r²SCAN molecular dynamics run on clean Si(100) (p(2×2), buckled dimers), one impact of a neutral 75 eV Ar atom, at normal incidence, lateral offsets 1.79 Å from Si at the top and 0.84 Å from Si 1.4 Å down from the top, surface at 0 K, at F_max on the projectile (remark: one trajectory, not a mean) finished: force on the projectile = 63.5 eV/Å, distance from the projectile to the nearest Si atom = 1.40 Å, kinetic energy of the projectile = 44.15 eV